OH-terminated α-cristobalite SiO<sub>2</sub>(101) with 4.9 single Si-OH groups per nm², band of the Si-O stretch of OH bonded to Hf and Si (one mode per cell) at the reacting site before the step Hf-O-H* + SiMe3(NMe2) → Hf-O-SiMe3* + HNMe2 (earlier: HfCl4 binds at O-H and loses Cl as HCl, then H2O replaces the grafted group's Cl with OH, releasing HCl (three times)), computational cell 1.6 nm² in area / rev-vdW-DF2 (remark: not checked against measurements) / per-cell infrared absorption intensity for light polarized normal to the surface 25 km/mol